DFT results

With HSE, we obtain for HgInGaTe4 (I-4) a computed smallest direct gap of 1.379 eV and a hole mass (harmonic mean over directions) of 0.230 m_e.
With DD-r²SCANH+SOC, we obtain for MgZnHfO4 (Imma) a computed smallest direct gap of 6.378 eV.